Calculated properties

Formula  Space group  Method  Isotropic shear modulus μ (Hill approximation) [GPa]  Young's modulus E in the Hill approximation [GPa]  Second-order elastic constant C11 [GPa]  Second-order elastic constant C12 [GPa]  Second-order elastic constant C13 [GPa]  Second-order elastic constant C33 [GPa]
SrLiP  P6̄m2, no. 187  PBEsol  31.74  77.28  104.5  27.28  11.65  101.1